optB86b-vdW gives Ru₂TiSi (Fm3̄m) a volume of 13.3 Å³/atom.